WC gives SrPb3S4 (space group Cmmm, No. 65) a theoretical widest gap in the density of states around EF of 0.746 eV and a theoretical energy gap between occupied and unoccupied states of 0.746 eV.

PBEsol gives a neutral hydrogen vacancy in CsRbHCl (space group R3m, No. 160) (28 atoms/cell) a theoretical widest gap in the density of states around EF of 2.313 eV and a theoretical energy gap between occupied and unoccupied states of 0.543 eV.